First-principles data

According to HSEsol+SOC, Al₄As₄InSb (space group No. 160) (+1% (112̄0) biaxial strain, out-of-plane dimension fixed) has a computed energy band gap of 1.05 eV.

At the DFT-HSE06 level, the barium iron rhodium phosphide BaFeRhP₂ (space group No. 119) shows a density of electronic states g(E) within roughly 0.2 eV on either side of the Fermi level of 0.251 states/eV per atom, a VRH shear modulus G of 61.96 GPa, a Young's modulus (Voigt–Reuss–Hill average) of 153.8 GPa, an elastic stiffness c11 of 224.2 GPa, an elastic stiffness c12 of 61.97 GPa and an elastic stiffness c13 of 54.38 GPa.

According to DFT-HSE06, the rhodium boride Rh₂B₃ (space group No. 194) has a formation energy per atom of -0.22 eV atom⁻¹.

According to DFT-r2SCAN, Li2ZnGeTe4 (space group I-42m) has a formation energy per atom of -0.59 eV atom⁻¹.

According to rVV10, Bi2SeTe2 (space group C2/m) has a maximum zone-centre vibrational frequency of the computational cell of 142.0 1/cm.

At the DFT-PBEsol level, CaRh2Zn2B (space group P4/mmm) shows a formation energy per atom of -0.47 eV atom⁻¹.

According to DD-r2SCANH, the barium strontium hafnium selenide BaSrHf₃Se₈ (space group No. 8) has a computed energy band gap of 2.49 eV.

At the r2SCAN+D3(BJ) level, 1T-Se₂Sn (uniaxially strained by +2% along [0001]) shows a strain energy per atom of 0.676 meV/atom and a σ (uniaxial, tension positive) of 0.462 GPa.